Simulation summary

DFT (PBEsol) gives Mn3FeV2Al2 [No. 69] (remark: doubtful) a lowest optical phonon at the zone centre (negative if imaginary) of 175.0 cm⁻¹.
DFT (PBEsol) gives SrBiFeTiO6 [R3] (remark: not the ground state) a bulk modulus of 123 GPa.